## SiO2 on Si(001) (model 3), O atom (bonded to 2 Si at 1.62 to 1.63 Å with an angle of 148°; 3.0 Å from the defect's centre; 1.1 Å into the amorphous SiO2 from the interface) at a Si dangling bond (backed by three Si, a model of the Pb1 centre) with added F (charge 0; 0.2 Å into the Si from the interface) in a stack
hybrid DFT (HSE06) results
remark: one small model of the interface
ground-state IAO charge of O: -0.91 e